Simulation summary

DFT-PBEsol run on Ru2FeAl [P4/mmm], Fe(Al)^×, 32-atom cell, from the pure elements finished: formation energy E_f = 1.90 eV